Computed values

With DD-PBE0 on HSE06 geometries, we obtain for the (V_{Mg} + Al_{Mg}) complex in MgO (Fm3̄m, #225) (charge 0, spin 1/2, about Cs symmetry, nucleus: Mg with 6 O at 2.00 to 2.22 Å, 2.22 Å from the atom with the most spin) (remark: HSE06, which gave the structure, may spread the hole too far; its structure isn't quite that of the measured centre) a CQ(²⁵Mg) of 6.51 MHz and a net spin within the atom's Voronoi cell of 0.011 electrons.
Calculations on the point defect Znᵢ in zincblende GaAs (charge +1, 1 unpaired electron, no free-carrier scattering, 1e20 defects/cm³) with PBEsol (partly with r2SCAN force constants) + T-matrix and Boltzmann transport (remark: the same calculation in r2SCAN missed its lab check on dopants that give free carriers; the defect's scattering is probably a little low; leaves out scattering by the defect's spin or reorientation; from a small supercell, whose images affect the defect strongly) yield a lattice thermal conductivity κL at 200 K of 30.8 W/m·K, a lattice thermal conductivity κL at 400 K of 17.0 W/m·K and a lattice thermal conductivity κL at 600 K of 11.7 W/m·K.
With HSE06 on r2SCAN geometries, we obtain for an O atom (neighbours Ga at 1.84 Å (which has 4 O), Zn at 1.89 Å (4 O), Ga at 1.90 Å (4 O); 2.04 Å from the defect) at an O vacancy (charge +2; the missing O was bonded to 1 Ga and 2 Zn; nearest metals Zn at 1.9 Å, Ga at 2.2 Å, Zn at 2.6 Å, Ga at 3.2 Å and Ga at 3.9 Å) in amorphous oxide of Ga and Zn in the atomic ratio 1:2 (remark: such values missed their lab check; a learned potential made the glass; includes a lasting rearrangement of the glass) a ¹⁷O quadrupolar coupling constant C_Q of 6.02 MHz and a quadrupolar asymmetry parameter ηQ of 0.77.
Calculations on one impact of a neutral 50 eV Ar atom on Si(111), with one H on each top Si atom (incident along the normal, aimed at a point 0.1 Å from the highest Si atom, on a line that passes 0.10 Å from H 1.5 Å above the top and 0.10 Å from Si at the top, slab at 0 K, at the moment of the greatest force on the projectile) with RPBE on r2SCAN geometries (remark: not checked against measurements; one trajectory, not a mean) yield a potential energy with respect to the substrate at rest and the projectile at infinite separation of 12.96 eV.
Calculations on one triplet O2 molecule in Ga₂O₃ in the amorphous state (at one cell's bottleneck, in a ring of 5 Ga and 5 O atoms, centred 1.66 Å from the nearest atom of the undisturbed glass, closest contact O to Ga 2.28 Å) with r2SCAN on r2SCAN+rVV10 geometries (remark: not checked against measurements; a learned potential made the glass; bonds of the glass change; the search can miss sites where the gas takes an electron or reacts; a lower path may be missing) yield an activation energy for permeation, from the gas phase to the top of the easiest path through the glass of 3.24 eV and a diffusion activation energy ED (maximum along the most favourable pathway through the glass, measured from the most stable site) of 2.32 eV.
With RPBE//rev-vdW-DF2, we obtain for Ir(CH₂CHCH₂)(CO)₃(ads) → Ir(CH₂CCH₂)(CO)₃(ads) + H(ads) on Ir(111) at a NH precoverage of 5.6 nm⁻² (1.61 nm² cell) (remark: the layer has a lower arrangement that the search missed; the layer rearranges into a higher form than its reference, and a lower one may exist; the search may have missed a lower arrangement of the layer) an ETS − E(gas-phase reactant) of 0.03 eV and an ETS(covered) − ETS(clean), both relative to the gas phase of 1.30 eV.
With LAK on r2SCAN geometries, we obtain for an O atom (bonded to 3 Ga; 3.24 Å from the defect) at an O vacancy (charge 0; the missing O was bonded to 1 In and 2 Ga; nearest metals Ga at 1.5 Å, In at 1.8 Å, Ga at 2.3 Å, Ga at 3.2 Å and Ga at 3.4 Å) in amorphous oxide of In and Ga in the atomic ratio 1:5 (remark: such values missed their lab check; a learned potential made the glass) a ¹⁷O quadrupolar coupling constant C_Q of 4.42 MHz.
Calculations on the (Cuᵢ + Zr_{Si}) complex in low quartz (SiO₂) (charge +2, spin 1/2, about C1 symmetry, nucleus: O with 2 Si at 1.64 to 1.66 Å and 1 Cu at 2.28 Å, 2.28 Å from the atom with the most spin) with DD-PBE0 on HSE06 geometries yield a ¹⁷O Fermi contact term of -14.6 MHz, an anisotropic part b of the ¹⁷O hyperfine interaction (A∥ = a_iso + 2b) of -3.95 MHz, a ¹⁷O NQCC of -4.82 MHz and a net spin within the atom's Voronoi cell of 0.017 electrons.